First-principles data

Calculations on an O atom (neighbours In at 2.06 Å (which has 6 O), In at 2.11 Å (6 O), In at 2.17 Å (5 O)) in amorphous form of In₂O₃ (non-defective cell, melt-quench realization 3) with r²SCAN (remark: not checked against measurements; a learned potential made the glass) yield an O 1s binding energy shift in the initial-state approximation, relative to the O mean in the pristine film of -0.40 eV.
With r²SCAN, we obtain for an O atom (bonded to 2 Ga and 1 Zn; 2.75 Å from the defect) at interstitial H (charge -1; as H on metal; nearest metals Ga at 1.6 Å, Ga at 2.2 Å, Ga at 3.0 Å, Zn at 3.1 Å and Zn at 3.3 Å) in amorphous Ga-Zn oxide (Ga:Zn = 1:1) (remark: not checked against measurements; a learned potential made the glass; usually not the lowest form at this charge; without the cell's charged background, about 0.2 eV higher per unit of positive charge; with the core hole its sign may differ) an O 1s binding energy shift in the initial-state approximation, relative to the O mean in the pristine film of -0.11 eV and a defect-induced initial-state shift in the O 1s binding energy of the same atom of -0.18 eV.
With r²SCAN, we obtain for an O atom (bonded to 2 In and 1 Ga; 3.92 Å from the defect) at an O vacancy holding two H (charge +2; as one H on metal and a hydroxyl; the missing O was bonded to 3 In and 1 Zn; nearest metals In at 2.1 Å, In at 2.1 Å, In at 2.6 Å, Zn at 2.7 Å and Ga at 3.2 Å) in amorphous InGaZnO₄ generated with a cooling rate of 3 K/ps (remark: not checked against measurements; a learned potential made the glass; without the cell's charged background, about 0.2 eV higher per unit of positive charge; with the core hole its sign may differ) an O 1s binding energy shift in the initial-state approximation, relative to the O mean in the pristine film of 0.09 eV and a defect-induced initial-state shift in the O 1s binding energy of the same atom of 0.24 eV.
Calculations on an O atom (bonded to 2 In and 2 Zn; 3.24 Å from the defect) at an O vacancy holding one H (charge +1; as H on metal; the missing O was bonded to 3 In and 1 Zn; nearest metals In at 2.1 Å, In at 2.3 Å, Zn at 2.4 Å, In at 2.7 Å and Zn at 3.1 Å) in non-crystalline In–Ga–Zn oxide with [In]:[Ga]:[Zn] = 4:2:3 with r²SCAN (remark: not checked against measurements; a learned potential made the glass; without the cell's charged background, about 0.2 eV higher per unit of positive charge; with the core hole its sign may differ) yield an O 1s binding energy shift in the initial-state approximation, relative to the O mean in the pristine film of 0.42 eV and a defect-induced initial-state shift in the O 1s binding energy of the same atom of 0.16 eV.
With r²SCAN, we obtain for an O atom (bonded to 1 In and 3 Zn; 3.60 Å from the defect) at interstitial H (charge +1; as a hydroxyl; nearest metals Zn at 2.4 Å, In at 2.8 Å, Zn at 2.8 Å, Zn at 2.8 Å and In at 2.9 Å) in amorphous In-Zn oxide (In:Zn = 1:5) (remark: not checked against measurements; a learned potential made the glass; includes a lasting rearrangement of the glass; without the cell's charged background, about 0.2 eV higher per unit of positive charge; with the core hole its sign may differ) an O 1s binding energy shift in the initial-state approximation, relative to the O mean in the pristine film of -0.04 eV and a defect-induced initial-state shift in the O 1s binding energy of the same atom of -0.12 eV.
Calculations on an O atom (bonded to 3 In and 1 Zn; 3.05 Å from the defect) at an O vacancy holding two H (charge +2; as one H on metal and a hydroxyl; the missing O was bonded to 1 In and 3 Zn; nearest metals Zn at 2.0 Å, Zn at 2.3 Å, Zn at 2.4 Å, In at 2.4 Å and Zn at 3.2 Å) in indium zinc oxide (amorphous, 1 In per 3 Zn) with r²SCAN (remark: not checked against measurements; a learned potential made the glass; without the cell's charged background, about 0.2 eV higher per unit of positive charge; with the core hole its sign may differ) yield an O 1s binding energy shift in the initial-state approximation, relative to the O mean in the pristine film of 0.15 eV and a defect-induced initial-state shift in the O 1s binding energy of the same atom of 0.13 eV.
Calculations on an O atom (bonded to 1 In and 3 Zn; 3.86 Å from the defect) at interstitial H (charge +1; as a hydroxyl; nearest metals Ga at 2.4 Å, Zn at 2.5 Å, Zn at 2.6 Å, Zn at 2.8 Å and Ga at 2.9 Å) in non-crystalline In–Ga–Zn oxide with [In]:[Ga]:[Zn] = 1:1:2 with r²SCAN (remark: not checked against measurements; a learned potential made the glass; without the cell's charged background, about 0.2 eV higher per unit of positive charge; with the core hole its sign may differ) yield an O 1s binding energy shift in the initial-state approximation, relative to the O mean in the pristine film of 0.25 eV and a defect-induced initial-state shift in the O 1s binding energy of the same atom of 0.09 eV.
With PBEsol on HSE06 geometries, we obtain for the model's only O atom bonded to one Al, one In and one Zn in the amorphous InGa3Zn2O8 in a stack of amorphous Al2O3 on amorphous InGa3Zn2O8 (remark: atoms' shifts narrowly missed their lab check; one small model of the interface) an initial-state O 1s chemical shift referenced to the mean peak position inside the amorphous InGa₃Zn₂O₈ layer of -0.91 eV.
Calculations on an O atom (bonded to 2 Ga and 2 Zn; 2.54 Å from the defect) at an O vacancy holding two H (charge 0; as two H on metals; the missing O was bonded to 1 In and 2 Ga; nearest metals Ga at 1.8 Å, In at 2.1 Å, Ga at 2.5 Å, Zn at 3.3 Å and Ga at 3.4 Å) in amorphous In-Ga-Zn oxide (In:Ga:Zn = 2:3:1) with r²SCAN (remark: not checked against measurements; a learned potential made the glass; with the core hole its sign may differ) yield an O 1s binding energy shift in the initial-state approximation, relative to the O mean in the pristine film of -0.14 eV and a defect-induced initial-state shift in the O 1s binding energy of the same atom of -0.23 eV.
With r²SCAN, we obtain for an O atom (bonded to 1 In and 3 Zn; 3.73 Å from the defect) at interstitial H (charge -1; as a hydroxyl; nearest metals Zn at 2.3 Å, Zn at 2.4 Å, In at 2.5 Å, In at 2.7 Å and In at 3.3 Å) in non-crystalline In–Ga–Zn oxide with [In]:[Ga]:[Zn] = 2:1:2 (remark: not checked against measurements; a learned potential made the glass; metals trap two of the electrons, and in HSE06 such forms are almost never as stable as charge +1; includes a lasting rearrangement of the glass; without the cell's charged background, about 0.2 eV higher per unit of positive charge; with the core hole its sign may differ) an O 1s binding energy shift in the initial-state approximation, relative to the O mean in the pristine film of 0.40 eV and a defect-induced initial-state shift in the O 1s binding energy of the same atom of -0.03 eV.
Calculations on an O atom (bonded to 3 In and 1 Zn; 3.16 Å from the defect) at interstitial H (charge -1; as a hydroxyl; nearest metals In at 2.6 Å, In at 2.7 Å, Zn at 2.8 Å, Ga at 2.8 Å and Zn at 3.2 Å) in non-crystalline In–Ga–Zn oxide with [In]:[Ga]:[Zn] = 2:1:1 with r²SCAN (remark: not checked against measurements; a learned potential made the glass; it may ionize in a larger cell; metals trap two of the electrons, and in HSE06 such forms are almost never as stable as charge +1; without the cell's charged background, about 0.2 eV higher per unit of positive charge; with the core hole its sign may differ) yield an O 1s binding energy shift in the initial-state approximation, relative to the O mean in the pristine film of 0.08 eV and a defect-induced initial-state shift in the O 1s binding energy of the same atom of 0.00 eV.
With r²SCAN, we obtain for an O atom (bonded to 1 In and 3 Zn; 3.62 Å from the defect) at interstitial H (charge -1; as a hydroxyl; nearest metals Zn at 2.4 Å, Zn at 2.4 Å, Zn at 2.6 Å, Zn at 2.7 Å and In at 2.7 Å) in non-crystalline In–Ga–Zn oxide with [In]:[Ga]:[Zn] = 1:3:6 (remark: not checked against measurements; a learned potential made the glass; it may ionize in a larger cell; metals trap two of the electrons, and in HSE06 such forms are almost never as stable as charge +1; without the cell's charged background, about 0.2 eV higher per unit of positive charge; with the core hole its sign may differ) an O 1s binding energy shift in the initial-state approximation, relative to the O mean in the pristine film of 0.03 eV and a defect-induced initial-state shift in the O 1s binding energy of the same atom of -0.44 eV.
With r²SCAN, we obtain for an O atom (bonded to 1 Ga and 3 Zn; 3.17 Å from the defect) at an O vacancy (charge 0; the missing O was bonded to 1 Ga and 2 Zn; nearest metals Ga at 1.5 Å, Zn at 1.7 Å, Zn at 1.7 Å, Zn at 3.4 Å and Zn at 3.4 Å) in non-crystalline In–Ga–Zn oxide with [In]:[Ga]:[Zn] = 1:1:4 (remark: not checked against measurements; a learned potential made the glass; with the core hole its sign may differ) an O 1s binding energy shift in the initial-state approximation, relative to the O mean in the pristine film of -0.32 eV and a defect-induced initial-state shift in the O 1s binding energy of the same atom of 0.06 eV.
Calculations on an O atom (bonded to 3 In and 1 Zn; 3.06 Å from the defect) at interstitial H (charge -1; as H on metal; nearest metals In at 1.7 Å, In at 2.2 Å, Zn at 2.3 Å, Zn at 3.4 Å and In at 3.5 Å) in non-crystalline In–Ga–Zn oxide with [In]:[Ga]:[Zn] = 10:1:1 with r²SCAN (remark: not checked against measurements; a learned potential made the glass; usually not the lowest form at this charge; includes a lasting rearrangement of the glass; without the cell's charged background, about 0.2 eV higher per unit of positive charge; with the core hole its sign may differ) yield an O 1s binding energy shift in the initial-state approximation, relative to the O mean in the pristine film of -0.34 eV and a defect-induced initial-state shift in the O 1s binding energy of the same atom of 0.17 eV.
Calculations on an O atom (bonded to 2 Ga and 2 Zn; 3.89 Å from the defect) at an O vacancy (charge +2; the missing O was bonded to 2 Ga and 2 Zn; nearest metals Ga at 1.8 Å, Zn at 2.3 Å, Zn at 2.6 Å, Ga at 2.6 Å and Zn at 3.0 Å) in amorphous Ga-Zn oxide (Ga:Zn = 2:1) with r²SCAN (remark: not checked against measurements; a learned potential made the glass; includes a lasting rearrangement of the glass; without the cell's charged background, about 0.2 eV higher per unit of positive charge; with the core hole its sign may differ) yield an O 1s binding energy shift in the initial-state approximation, relative to the O mean in the pristine film of 0.18 eV and a defect-induced initial-state shift in the O 1s binding energy of the same atom of 0.02 eV.
Calculations on an O atom (bonded to 2 Ga and 1 Zn; 3.99 Å from the defect) at interstitial H (charge -1; as a hydroxyl; nearest metals Zn at 2.6 Å, In at 2.6 Å, In at 2.7 Å, Ga at 3.0 Å and Ga at 3.1 Å) in non-crystalline In–Ga–Zn oxide with [In]:[Ga]:[Zn] = 1:3:2 with r²SCAN (remark: not checked against measurements; a learned potential made the glass; metals trap two of the electrons, and in HSE06 such forms are almost never as stable as charge +1; without the cell's charged background, about 0.2 eV higher per unit of positive charge; with the core hole its sign may differ) yield an O 1s binding energy shift in the initial-state approximation, relative to the O mean in the pristine film of 0.08 eV and a defect-induced initial-state shift in the O 1s binding energy of the same atom of -0.04 eV.
With r²SCAN, we obtain for an O atom (bonded to 1 In and 3 Ga; 2.54 Å from the defect) at an O vacancy holding one H (charge -1; as H on metal; the missing O was bonded to 3 In and 1 Ga; nearest metals Ga at 1.7 Å, In at 1.8 Å, In at 2.5 Å, Ga at 3.6 Å and Ga at 3.7 Å) in indium gallium oxide (amorphous, 1 In per 1 Ga) (remark: not checked against measurements; a learned potential made the glass; metals trap two of the electrons, and in HSE06 such forms are almost never as stable as charge +1; without the cell's charged background, about 0.2 eV higher per unit of positive charge; with the core hole its sign may differ) an O 1s binding energy shift in the initial-state approximation, relative to the O mean in the pristine film of 0.36 eV and a defect-induced initial-state shift in the O 1s binding energy of the same atom of 0.14 eV.
With r²SCAN, we obtain for an O atom (bonded to 4 Ga; 3.07 Å from the defect) at interstitial H (charge +1; as a hydroxyl; nearest metals Ga at 2.5 Å, Ga at 2.6 Å, Ga at 2.9 Å, Ga at 3.0 Å and Ga at 3.3 Å) in amorphous Ga2O3 (remark: not checked against measurements; a learned potential made the glass; without the cell's charged background, about 0.2 eV higher per unit of positive charge; with the core hole its sign may differ) an O 1s binding energy shift in the initial-state approximation, relative to the O mean in the pristine film of 0.31 eV and a defect-induced initial-state shift in the O 1s binding energy of the same atom of 0.45 eV.